hexagonal KCo2Al9 (space group P6/mmm, no. 191) by MACE-MPA-0 (machine-learned potential) → shear modulus (Hill average) 44.46 GPa, Young's modulus (Hill average) 110.4 GPa, elastic constant C11 121.3 GPa, elastic constant C12 50.32 GPa, elastic constant C13 42.77 GPa, elastic constant C33 127.1 GPa
CuPt-ordered InGaAs2 (space group R3m) by DFT-PBEsol (remark: doubtful) → shear modulus (Hill average) 30.96 GPa, Young's modulus (Hill average) 79.24 GPa, elastic constant C11 104.0 GPa, elastic constant C12 40.39 GPa, elastic constant C13 32.69 GPa, elastic constant C33 120.3 GPa